First-principles data

## CuNi$_{2}$AuIn$_{2}$ (No. 65), +3% uniaxial strain along [001]
r2SCAN meta-GGA results
calculated E$_{gap}$: 0.00 eV

## Hf$_{6}$GeSi (No. 200)
HSE06 hybrid DFT results
calculated E$_{gap}$: 0.00 eV

## RbO$_{4}$Cl (No. 137)
PBE0@PBE results
calculated E$_{gap}$: 8.40 eV

## NbSi5C6 (P-4m2)
r2SCAN meta-GGA results
calculated E$_{gap}$: 0.00 eV